First-principles data

formula & space group & system & theory & result & experiment \\
\hline
Te6O11Cl2 & P21 & - & HSE06 & computed E$_{gap}$ 4.14 eV & - \\
Ge$_2$As$_2$Te$_5$ & P$\bar{3}$m1 & - & HSE06 & computed E$_{gap}$ 0.49 eV & - \\
SnMn$_2$S$_4$ & Cmmm & - & r2SCAN & ρ$_{calc}$ 4.21 g/cm3; energy relative to competing phases 19 meV per atom; cohesive energy 3.91 eV atom⁻¹ & SnMn2S4 (tetragonal): density 4.15 g/cm³ (calculated from X-ray cell) \\
ZnIn2Se2S2 & C2 & - & vdW-DF-cx & V/N 25.0 Å³ per atom & - \\
Ba4AlSi3 & Amm2 & - & r2SCAN & E$_f$ -0.47 eV atom⁻¹ & - \\
Zr$_2$Ba$_3$Se$_3$S$_4$ & I4/mmm & - & r2SCAN+rVV10 & energy relative to competing phases 12 meV per atom & - \\
GaCoFeSi & F$\bar{4}$3m & - & r2SCAN & largest atomic magnetic moment 1.18 μB; saturation magnetization 0.00 T; absolute spin polarisation at the Fermi level 0.0 %; energy advantage of parallel spin alignment over the best alternative arrangement -87 meV per magnetic atom & - \\
CdI4Pb & C2/m & - & r2SCAN+rVV10 & m$_e$* 0.46 m_e & - \\
BeO (beryllium oxide) & P4$_2$/mnm & carriers: holes & PBEsol, with HSE06's band energies & hole DOS effective mass from the HSE06 band structure 3.58 m_e & - \\
HfScON & P4/mmm & - & r2SCAN & computed E$_{gap}$ 0.00 eV & - \\
yellow thallium iodide & - & - & r2SCAN+rVV10 & ρ$_{calc}$ 7.20 g/cm3; energy relative to competing phases -172 meV per atom; cohesive energy 2.63 eV atom⁻¹ & density 7.056 g/cm³, cohesive energy 2.1 eV per atom \\
SrKSF & P4/mmm & - & optB86b-vdW & E$_f$ -2.44 eV atom⁻¹ & - \\